Computed values

| Formula | Case | Theory | Remark | Result |
|---|---|---|---|---|
| CH₂NH₂* → CH₂NH* + H* on the Al-terminated D0₂₃ ZrAl₃(110) surface | - | RPBE//rev-vdW-DF2 | not checked against measurements | energy of reaction with all species adsorbed separately 0.49 eV |
| OH⁻-mediated Ta–O bond scission in the Ta₂O₅ model cluster TaO(OH)₂-OTaO(OH)₂ in water | 6 further explicit waters, etchant at 1 mol/L, hydrolysis | PBE0-D3(BJ)/SMD//B3LYP-D4 | this method missed its lab check; includes the metal's uptake of water; the metal may hold too few waters; forms with a further bridge, which can be much lower, were left out | relative Gibbs energy of the pre-reactive complex (25 °C, separated reactants as zero) -130.1 kJ/mol; Gibbs energy of activation Δ‡G from separated reactants (tantalum–oxygen bond cleavage, T = 25 °C) -75.0 kJ/mol; G(product complex) − G(separated reactants) at 25 °C -92.6 kJ/mol |